Calculated properties

At the r2SCAN level, tetragonal Al8 Ir1 La2 in P4/mmm shows an unscreened Drude plasma energy of 4.58 eV, a minimum unscreened ħω_p over polarizations of 3.04 eV, a lowest plasmon excitation energy of 14.69 eV, a plasmonic figure of merit −ε′/ε″ at 633 nm of 0.02, a solar energy absorption of an opaque layer of 40 % and a visible light transmittance of a 10 nm film of 18 %.
According to r2SCAN, tetragonal Cu1 Ga1 Si1 Ti1 in P4/nmm has an unscreened Drude plasma energy of 4.76 eV, a minimum unscreened ħω_p over polarizations of 4.02 eV, a lowest plasmon excitation energy of 17.08 eV, a solar energy absorption of an opaque layer of 43 %, a visible light transmittance of a 10 nm film of 25 % and a hyperbolic window width of 0.00 eV.
At the r2SCAN level, tetragonal Ag1 La8 in I4/mmm shows an unscreened Drude plasma energy of 3.20 eV, a minimum unscreened ħω_p over polarizations of 2.87 eV, a lowest plasmon excitation energy of 9.50 eV, a plasmonic figure of merit −ε′/ε″ at 633 nm of 0.87, a solar energy absorption of an opaque layer of 25 % and a visible light transmittance of a 10 nm film of 20 %.
According to r2SCAN, orthorhombic Ba1 Ge2 Ir2 in Fddd has an unscreened Drude plasma energy of 2.41 eV, a minimum unscreened ħω_p over polarizations of 1.91 eV, a lowest plasmon excitation energy of 12.81 eV, a solar energy absorption of an opaque layer of 55 %, a visible light transmittance of a 10 nm film of 36 % and a hyperbolic window width of 0.00 eV.
According to r2SCAN, YCu5Ga2 in Immm has an unscreened Drude plasma energy of 5.88 eV, a minimum unscreened ħω_p over polarizations of 5.52 eV, a lowest plasmon excitation energy of 13.73 eV, a plasmonic figure of merit −ε′/ε″ at 633 nm of 1.7, a solar energy absorption of an opaque layer of 27 % and a visible light transmittance of a 10 nm film of 43 %.
According to r2SCAN, tetragonal Ba1 Mg1 Pd1 Sn2 in I4̄m2 has an unscreened Drude plasma energy of 4.37 eV, a minimum unscreened ħω_p over polarizations of 4.20 eV, a lowest plasmon excitation energy of 11.28 eV, a solar energy absorption of an opaque layer of 49 %, a visible light transmittance of a 10 nm film of 30 % and a hyperbolic window width of 0.00 eV.
At the r2SCAN level, orthorhombic Ca1 Pd1 Sn1 in Pnma shows an unscreened Drude plasma energy of 3.89 eV, a minimum unscreened ħω_p over polarizations of 3.24 eV, a lowest plasmon excitation energy of 12.66 eV, a plasmonic figure of merit −ε′/ε″ at 633 nm of 0.18, a solar energy absorption of an opaque layer of 42 % and a visible light transmittance of a 10 nm film of 37 %.
According to r2SCAN, rhombohedral Mo5 Ti2 in R3̄m has an unscreened Drude plasma energy of 5.40 eV, a minimum unscreened ħω_p over polarizations of 5.26 eV, a lowest plasmon excitation energy of 11.08 eV, a plasmonic figure of merit −ε′/ε″ at 633 nm of 0.16, a solar energy absorption of an opaque layer of 33 % and a visible light transmittance of a 10 nm film of 14 %.
According to r2SCAN, orthorhombic Au1 Sr2 Zn2 in Amm2 has an unscreened Drude plasma energy of 4.70 eV, a minimum unscreened ħω_p over polarizations of 4.62 eV, a lowest plasmon excitation energy of 9.61 eV, a plasmonic figure of merit −ε′/ε″ at 633 nm of 0.92, a solar energy absorption of an opaque layer of 34 % and a visible light transmittance of a 10 nm film of 47 %.
According to r2SCAN, hexagonal Dy1 Rh3 Si2 in P6/mmm has an unscreened Drude plasma energy of 5.05 eV, a minimum unscreened ħω_p over polarizations of 2.84 eV, a lowest plasmon excitation energy of 19.17 eV, a solar energy absorption of an opaque layer of 38 %, a visible light transmittance of a 10 nm film of 27 % and a hyperbolic window width of 0.00 eV.
According to r2SCAN, monoclinic Ru6 Ta5 Zr1 in P2/m has an unscreened Drude plasma energy of 4.39 eV, a minimum unscreened ħω_p over polarizations of 3.54 eV, a lowest plasmon excitation energy of 16.36 eV, a solar energy absorption of an opaque layer of 42 %, a visible light transmittance of a 10 nm film of 18 % and a hyperbolic window width of 0.00 eV.
At the r2SCAN level, tetragonal Pb2 Rh1 in I4/mcm shows an unscreened Drude plasma energy of 4.53 eV, a minimum unscreened ħω_p over polarizations of 3.78 eV, a plasmonic figure of merit −ε′/ε″ at 633 nm of 0.34, a solar energy absorption of an opaque layer of 35 %, a visible light transmittance of a 10 nm film of 21 % and an average interband ε₂ between 800 and 2500 nm of 54.
At the r2SCAN level, orthorhombic Ga3 Ir4 Ti1 in Pmma shows an unscreened Drude plasma energy of 3.12 eV, a minimum unscreened ħω_p over polarizations of 1.42 eV, a lowest plasmon excitation energy of 19.81 eV, a solar energy absorption of an opaque layer of 47 %, a visible light transmittance of a 10 nm film of 25 % and a hyperbolic window width of 0.00 eV.
At the r2SCAN level, rhombohedral As3 P1 S3 Sc8 in R3̄m shows an unscreened Drude plasma energy of 2.91 eV, a minimum unscreened ħω_p over polarizations of 2.81 eV, a lowest plasmon excitation energy of 18.01 eV, a solar energy absorption of an opaque layer of 57 %, a visible light transmittance of a 10 nm film of 51 % and a hyperbolic window width of 0.00 eV.
At the r2SCAN level, tetragonal Mg1 Pd6 Zr1 in P4/mmm shows an unscreened Drude plasma energy of 4.57 eV, a minimum unscreened ħω_p over polarizations of 3.99 eV, a lowest plasmon excitation energy of 9.06 eV, a solar energy absorption of an opaque layer of 43 %, a visible light transmittance of a 10 nm film of 11 % and a hyperbolic window width of 0.00 eV.
According to r2SCAN, monoclinic As1 Bi2 Sc4 Se1 in P2/m has an unscreened Drude plasma energy of 3.31 eV, a minimum unscreened ħω_p over polarizations of 2.94 eV, a lowest plasmon excitation energy of 16.28 eV, a solar energy absorption of an opaque layer of 57 %, a visible light transmittance of a 10 nm film of 32 % and a hyperbolic window width of 0.00 eV.
According to r2SCAN, monoclinic In2 Mg3 Sr1 in C2/m has an unscreened Drude plasma energy of 3.92 eV, a minimum unscreened ħω_p over polarizations of 2.89 eV, a lowest plasmon excitation energy of 10.71 eV, a plasmonic figure of merit −ε′/ε″ at 633 nm of 0.22, a solar energy absorption of an opaque layer of 36 % and a visible light transmittance of a 10 nm film of 19 %.
At the r2SCAN level, orthorhombic Hf3 In3 Nb2 in Immm shows an unscreened Drude plasma energy of 2.70 eV, a minimum unscreened ħω_p over polarizations of 2.47 eV, a lowest plasmon excitation energy of 15.60 eV, a solar energy absorption of an opaque layer of 42 %, a visible light transmittance of a 10 nm film of 18 % and a hyperbolic window width of 0.00 eV.
According to r2SCAN+rVV10, Pu3Sb in Pm-3m has an unscreened Drude plasma energy of 3.18 eV, a lowest plasmon excitation energy of 12.37 eV, a plasmonic figure of merit −ε′/ε″ at 633 nm of 0.09, a solar energy absorption of an opaque layer of 45 %, a visible light transmittance of a 10 nm film of 24 % and an average interband ε₂ between 800 and 2500 nm of 32.
According to r2SCAN, tetragonal Ni5 Sc4 Zr1 in P4/mmm has an unscreened Drude plasma energy of 5.55 eV, a minimum unscreened ħω_p over polarizations of 5.22 eV, a lowest plasmon excitation energy of 13.39 eV, a solar energy absorption of an opaque layer of 42 %, a visible light transmittance of a 10 nm film of 42 % and a hyperbolic window width of 0.00 eV.
At the r2SCAN level, monoclinic C4 Sc2 Ta3 in C2/m shows an unscreened Drude plasma energy of 3.64 eV, a minimum unscreened ħω_p over polarizations of 2.92 eV, a lowest plasmon excitation energy of 21.30 eV, a solar energy absorption of an opaque layer of 49 %, a visible light transmittance of a 10 nm film of 34 % and a hyperbolic window width of 0.00 eV.
At the r2SCAN+rVV10 level, orthorhombic Ag1 As2 Ba1 in Cmcm shows an unscreened Drude plasma energy of 4.98 eV, a minimum unscreened ħω_p over polarizations of 1.18 eV, a lowest plasmon excitation energy of 11.44 eV, a solar energy absorption of an opaque layer of 47 %, a visible light transmittance of a 10 nm film of 53 % and a hyperbolic window width of 1.23 eV.
According to r2SCAN, monoclinic As4 Sc2 Y1 Zr1 in P2/m has an unscreened Drude plasma energy of 3.91 eV, a minimum unscreened ħω_p over polarizations of 3.85 eV, a lowest plasmon excitation energy of 17.26 eV, a solar energy absorption of an opaque layer of 59 %, a visible light transmittance of a 10 nm film of 33 % and a hyperbolic window width of 0.00 eV.
At the r2SCAN+rVV10 level, monoclinic Bi4 Ga1 In7 in C2/m shows an unscreened Drude plasma energy of 5.01 eV, a minimum unscreened ħω_p over polarizations of 3.68 eV, a lowest plasmon excitation energy of 11.72 eV, a plasmonic figure of merit −ε′/ε″ at 633 nm of 0.75, a solar energy absorption of an opaque layer of 27 % and a visible light transmittance of a 10 nm film of 20 %.